First-principles data

CHGNet 0.3.0 (machine-learned potential) predicts that CdSnO₃ (cadmium tin oxide) (space group R32) ((11-20) biaxial strain, ε = -1.6%) has an energy relative to the unstrained structure of 2.600 meV per atom and an average in-plane stress (σxx + σyy)/2 (tensile > 0) of -2.009 GPa.
PBE+D3 gives Zn₅C₂Te (space group P-62m) ((0001) biaxial strain, ε = -1%) an energy relative to the unstrained structure of 1.810 meV per atom and an average in-plane stress (σxx + σyy)/2 (tensile > 0) of -1.752 GPa.
CHGNet 0.3.0 (machine-learned potential) predicts that ordered Mg₀.₅Zn₀.₅ (space group P6₃/mmc) ((0001) biaxial strain, ε = -1%) has an energy relative to the unstrained structure of 0.654 meV per atom and an average in-plane stress (σxx + σyy)/2 (tensile > 0) of -0.632 GPa.
r2SCAN+D3(BJ) predicts that Se5S (space group P1) (-2% uniaxial strain along [001]) has an energy relative to the unstrained structure of 0.846 meV per atom and a uniaxial stress (+ tensile, − compressive) of -0.469 GPa.